Simulation summary

With HSE06, we obtain for W on Hf's site next to a vacancy of Hf in monoclinic HfO2 in P21/c (charge -1, spin 1/2, about C1 symmetry, nucleus: Hf with 7 O at 2.04 to 2.24 Å, 2.22 Å from the atom with the most spin) (remark: this charge is never the stable one; the isotropic part lacks core polarization) an isotropic hyperfine coupling constant of ¹⁷⁷Hf of -17.5 MHz and a ¹⁷⁷Hf dipolar HFC A_dip (A∥ = A_iso + 2A_dip) of -0.63 MHz.